r2SCAN meta-GGA run on Ta at the Σ11 (113)[1-10] symmetric tilt grain boundary in fcc Rh, substituting for Rh 2.3 Å from the boundary plane, one solute atom per 0.84 nm² (remark: this method missed its lab check) finished: segregation energy from a substitutional site in bulk Rh (negative if bound) = 0.01 eV
RPBE run on Ti at the Rh(111)/TiN(111) coincidence interface with N-terminated TiN, one solute atom per 1.00 nm², matched at 16:13 surface cells, rotated by 13.9°, TiN strained by -0.4% and -0.4% (remark: not checked against measurements; an idealized interface, with no sites tried inside the TiN) finished: segregation energy from a substitutional site in bulk Rh (negative if bound) (most stable site) = -1.20 eV